Calculated properties

formula  symmetry  system  theory  remark  isotropic ¹⁷⁷Hf hyperfine coupling a [MHz]  axial ¹⁷⁷Hf hyperfine coupling b (A∥ = a + 2b) [MHz]
monoclinic HfO2  P2_1/c, #14  titanium-sulfur pair (Ti_Hf–S_O), charge +1, spin 1/2, on the O site with 3 Hf at a mean 2.08 Å, about C1 symmetry, nucleus: Hf with 6 O at 2.03 to 2.21 Å and 1 S at 2.87 Å, 2.87 Å from the atom with the most spin  DD-PBE0 on HSE06 geometries  this charge is never the stable one; the isotropic part lacks core polarization  10.1  3.97